lutetium hafnate (Lu$_2$Hf$_2$O$_7$) (C2/m, monoclinic) by DFT (r2SCAN) => hole mass (harmonic mean over directions) 1.752 m_e
CaZn4Si3 (P4/mmm) by DFT (PBEsol) => volume 17.1 Å³/atom